DFT results

(101)-oriented alpha-cristobalite SiO2 with a silanol number of 4.9 OH/nm2 (all single silanols), reaction O-Ta(NMe2)4* + H2S → O-Ta(NMe2)3(SH)* + HNMe2 (co-reactant's ligand exchange; following O-H* + Ta(NMe2)5 → O-Ta(NMe2)4* + HNMe2; the grafted Ta is bonded to one O of the surface), computational cell spanning 1.63 nm^2; RPBE//r2SCAN+rVV10 (remark: not checked against measurements); adsorption energy before reaction (negative if bound): -0.01 eV; reaction energy (from the separated reactants to the separated products): -0.97 eV; reaction energy (from the separated reactants to the separated products, at the best site found): -0.97 eV; reaction energy (from the separated reactants to the adsorbed products, before desorption): -0.56 eV; desorption energy of the gaseous product: -0.41 eV